TlInCl4Br2 (P1, #1) / r²SCAN (remark: doubtful: it includes the strain energy of another functional's geometry) / mixing energy relative to TlCl2Br and InCl2Br in the Cm structure: 0.014 meV/atom